gaseous Si(OH)(OEt)3, name: triethoxy(hydroxy)silane by ωB97X-D3(BJ) => shortest central atom–ligand distance d(Si–O) 1.630 Å, longest centre–ligand distance r_max(Si–O) 1.639 Å, minimum O-Si-O angle 106 °, widest angle at silicon between two Si–O bonds 116 °
a single W adatom on Ir(111) under 3% of biaxial compression by r²SCAN+rVV10 => nearest-neighbor Ir distance at the lowest-energy site 2.34 Å, vertical distance above the outermost atom of the clean surface, at the minimum-energy site 1.87 Å, net Bader charge at the lowest-energy adsorption site 0.85 e, adatom local spin magnetic moment, magnitude, by Hirshfeld analysis at the energetically most favorable site 0.00 Bohr magnetons, E(hcp) − E(fcc) -0.101 eV
the gas-phase dissociative ionization e⁻ + AlMeI → AlI + CH3⁺ + 2 e⁻ by CCSD(T)//ωB97X-D3(BJ) (remark: not checked against measurements) => thermochemical threshold at 0 K 11.29 eV
clean (0001) facet of Ru, trichloro(cyclopentadienyl)hafnium adsorbed on a full inhibitor layer of bis(dimethylamino)dimethylsilane (bound by SiMe2(NMe2)2 → SiC6H17N2* + ½ H2; 1.9 per nm²), less one molecule per cell,, 1.57 nm² surface unit cell by optB88-vdW//r²SCAN+rVV10 (remark: not checked against measurements) => adsorption energy for molecular (undissociated) adsorption, negative if favourable -2.01 eV